DFT results

At the rev-vdW-DF2 level, the elementary step MoO₂F₂* → MoOF₂* + O* on NH-covered Mo(110) with 10.7 preadsorbed NH per nm² (periodic surface cell of 1.12 square nanometres) (remark: the barrier may be too high, as the path starts above the reactants' lowest state; the saddle has no imaginary mode on a rigid slab; the layer rearranges into a higher form than its reference, and a lower one may exist; the saddle is mainly another motion than the bond's breaking) shows a breaking Mo-O bond distance at the TS of 1.88 angstrom, a net Bader charge of the adsorbate at the transition state of -1.76 e and a zero-point energy contribution to the forward activation barrier of 0.00 eV.